DFT results

Cd3Dy (No. 139) by r²SCAN -> net magnetization 0.00 μB per atom
Ti2FeCo2 (Immm), +2% uniaxial strain along [001] by GGA-PBEsol -> net magnetization 0.30 μB per atom